Calculations on the etch step (*Ge)(*GeH)GeH2 + H(g) → (*GeH)GeH3 + *Ge• (H• breaking the Ge-Ge back bond; once the site has reacted with 1 H2) on Ge(110), with one H on each top Ge atom (1.36 nm² cell) with r2SCAN+rVV10 yield a zero-point correction to the reaction energy (from the separated reactants to the product) of 0.20 eV.